When aniline adsorbed on amorphous InGaZnO4 surface with an OH density of 6.9 nm⁻² (1.16 nm² surface unit cell) is calculated with transition-state theory on r2SCAN+rVV10 (remark: not checked against measurements; one patch of a glass that a learned potential made; the slab has a lower form), the kB T² d ln k_des/dT for molecular desorption at 250 °C is 1.15 eV, the log10 of the prefactor of molecular desorption in s⁻¹ at 250 °C is 18.4, the log10 k_des (k_des in s⁻¹) for desorption of the intact molecule at 150 °C is 4.7, the log10 k_des (k_des in s⁻¹) for desorption of the intact molecule at 250 °C is 7.4, the log10 k_des (k_des in s⁻¹) for desorption of the intact molecule at 350 °C is 9.1 and the log10 k_des (k_des in s⁻¹) for desorption of the intact molecule at 450 °C is 10.4.

When the reaction Si2H6(g) → Si2H5* + H* (dissociative adsorption; Si2H5 goes to the Ge rest atom and H to the Ge adatom) at an adatom and the nearest rest atom (bare Ge and bare Ge) on clean Ge(111)-2×2 with adatoms (1.66 nm² cell) is calculated with rev-vdW-DF2//r2SCAN+rVV10 (remark: r2SCAN+rVV10 missed its lab check on barriers; a lower path may exist), the activation energy from the adsorbed state is 0.85 eV, the energy of the transition state above the separated reactants is 0.50 eV, the Ea,rev is 1.22 eV and the overall kinetic barrier (largest cumulative energy climb between any state and a later one) is 0.85 eV.

When the gas-phase reaction CoCp(CO)(N2) → CoCp(N2) + CO is calculated with CCSD(T)//PBE0-D3(BJ) (remark: a ground state's spin is unsure; a large T1 diagnostic), the bond-breaking enthalpy at 298 K is 161.3 kJ/mol.

When a surface Al atom (bonded to 3 N, and to F of the adsorbate; 0.1 Å above the adsorbate-free surface's top heavy atom; Al-N 1.84 to 1.92 Å, Al-adsorbate F 1.68 Å) beside reacted SF6 (split into F3S (on N) and 3 × F (on Al)) on bare AlN(10-10) (coverage 1.08 per nm²) is calculated with HSE06 ΔSCF on r2SCAN+rVV10 geometries (remark: its lab check passed, but had no case like this; other products may be lower), the ΔBE(Al 2p3/2) vs. the substrate peak is 0.01 eV.

When an O atom (bonded to 2 In and 1 Ga; 3.16 Å from the defect) at interstitial H (charge +1; as a hydroxyl; nearest metals In at 2.6 Å, In at 2.6 Å, In at 2.7 Å, In at 3.1 Å and In at 3.3 Å) in amorphous In-Ga-Zn oxide (In:Ga:Zn = 3:1:2) is calculated with HSE06 on r2SCAN geometries (remark: such values missed their lab check; a learned potential made the glass), the ¹⁷O NMR quadrupolar coupling parameter C_Q is 7.08 MHz.

When orthorhombic CuNi2Ti in Pmmn, no. 59 (relaxed using the r2SCAN functional, a the shortest axis and b the longest) is calculated with r2SCAN + Boltzmann transport with a constant mean free path (remark: this method missed its lab check; so anisotropic that a polycrystal's value can lie far from the mean), the ordinary Hall coefficient for B ∥ a and ωcτ ≪ 1 at 295 K (RH < 0 for electrons) is 2.03 ×10⁻¹⁰ m³/C, the ordinary RH at 295 K (H ∥ b, low-field limit, negative if electron-like) is -0.351 ×10⁻¹⁰ m³/C, the ordinary weak-field Hall coefficient at 295 K with the field along the c axis (negative for electron-like carriers) is 0.831 ×10⁻¹⁰ m³/C and the orientationally averaged weak-field ordinary Hall coefficient at 295 K is 0.838 ×10⁻¹⁰ m³/C.

We ran ωB97M-V//ωB97X-D3(BJ) on gaseous RhMe (name: methylrhodium) (remark: a ground state's spin is unsure) and found that its ground-state multiplicity is 3.

When the GeI3⁻ + H dissociation channel of electron attachment to an isolated GeHI3 molecule is calculated with ωB97M-V//ωB97X-D3(BJ) (remark: not checked against measurements), the thermodynamic threshold (T = 0 K) is -0.86 eV.

When a surface Si atom (bonded to 3 Si, and to N of the adsorbate; 2.8 Å below the adsorbate-free surface's top heavy atom) beside reacted NF3 (split into N (on Si) and 3 × F (on Si)) on OH- and H-passivated Si(100)-2×1 (one of each per dimer, OH lining one side of the row and H the other) (adsorbed at an areal density of 0.85/nm²) is calculated with r2SCAN ΔSCF on r2SCAN+rVV10 geometries (remark: other products may be lower), the EB(Si 2p3/2) (adsorbate-free surface E_vac = 0, calibrated to one experimental line) is 104.24 eV, the ΔBE(Si 2p3/2) vs. the substrate peak is 0.67 eV, the initial-state component of the Si 2p3/2 binding energy shift with respect to the substrate line is 0.43 eV and the final-state relaxation term in BE(Si 2p3/2) − BE(substrate Si 2p3/2) is 0.24 eV.

We ran ωB97X-D3(BJ) on gaseous Rh(Me-amd)2⁺ (singlet, cation of: bis(N,N'-dimethylacetamidinato)rhodium) (remark: a ground state's spin is unsure) and found that its shortest central atom–ligand distance d(Rh–N) is 1.943 Å, its longest Rh–N distance from the central atom to a ligand is 2.031 Å, its smallest N–Rh–N valence angle is 65 ° and its maximum N-Rh-N angle is 179 °.

We ran LC-ωPBE + transition-state theory with a kT/h prefactor on an Ga3≡N• dangling bond near the Al₂O₃/GaN(0001) interface (1.0 Å into the GaN from interface 2, the N face, (000-1), of GaN against Al2O3, total charge 0, reaction: N• + H2 → N-H + H) (remark: one path at one site in one model; not checked against measurements) and found that its zero-point-corrected log10 of the reverse reaction rate in s⁻¹ at 125 °C is 4.8 and its zero-point-corrected log10 of the reverse reaction rate in s⁻¹ at 400 °C is 8.4.

When the decomposition of surface-bound CH3C(CH)CHC(CH2)CH3 to surface-bound CH3C(CH)CHC(CH)CH3 and hydrogen adatom on Ru(10-15) is calculated with RPBE//rev-vdW-DF2 (remark: not checked against measurements), the surface reaction energy ΔE, each adsorbate in its own cell is -0.40 eV.